DFT results

formula, space group, method, result
trigonal rubidium aluminum tungsten oxide RbAlW2O8, #164, r2SCAN meta-GGA, electron mass (in the ab plane) 5.2 m_e; electron mass (along c) 7.3 m_e
trigonal Rb3BiSb2O6, #164, r2SCAN meta-GGA, electron mass (in the ab plane) 0.39 m_e; electron mass (along c) 0.61 m_e
Rb2LiPSe4, Fddd, r2SCAN+rVV10, electron mass (along a) 1.9 m_e; electron mass (along c) 2.1 m_e; electron mass (along b) 3.8 m_e
monoclinic barium europium aluminum oxide Ba2EuAlO5, #4, r2SCAN meta-GGA, electron mass (along b) 2.9 m_e
orthorhombic sodium cobalt protactinium oxide NaCoPaO4, #74, r2SCAN+U, electron mass (along b) 4.1 m_e; electron mass (along a) 31 m_e
orthorhombic Na3Eu2(BO3)3, #38, r2SCAN meta-GGA, electron mass (along a) 4.4 m_e
ulexite (NaCaB5O6(OH)6·5H2O), -, r2SCAN+rVV10, electron mass (at 6° from a) 0.57 m_e; electron mass (at 8° from the normal to the ac plane) 0.62 m_e; electron mass (at 6° from c) 0.69 m_e
C6H6N2OS2, P21, r2SCAN+rVV10, electron mass (along b) 8.8 m_e; electron mass (at 9° from a) 12 m_e
C18H12N2O2, P-1, r2SCAN+rVV10, electron mass (at 2° from [1−10]) 4.1 m_e; electron mass (at 28° from [110]) 9.6 m_e
monoclinic indium hafnium fluoride In3HfF7, #8, r2SCAN meta-GGA, electron mass (along b) 0.54 m_e; electron mass (at 6° from a) 1.0 m_e; electron mass (at 6° from the normal to the ab plane) 2.6 m_e
AuInSnS3, Cmcm, r2SCAN meta-GGA, electron mass (along a) 0.41 m_e; electron mass (along c) 0.52 m_e; electron mass (along b) 0.56 m_e
trigonal rubidium zinc manganese fluoride Rb3ZnMn2F9, #164, r2SCAN+U, electron mass (in the ab plane) 0.49 m_e; electron mass (along c) 0.51 m_e
orthorhombic FeGeOSe, #19, r2SCAN meta-GGA, electron mass (along c) 0.73 m_e; electron mass (along b) 0.98 m_e; electron mass (along a) 1.3 m_e
rhombohedral copper platinum chloride Cu2PtCl6, #148, r2SCAN+rVV10, electron mass (in the ab plane) 1.9 m_e; electron mass (along c) 3.0 m_e
orthorhombic lithium strontium bromide Li4SrBr6, #63, r2SCAN meta-GGA, electron mass (along a) 0.46 m_e; electron mass (along b) 0.83 m_e; electron mass (along c) 27 m_e
trigonal radium strontium sulfide Ra2SrS3, #164, r2SCAN+rVV10, electron mass (in the ab plane) 0.45 m_e; electron mass (along c) 0.46 m_e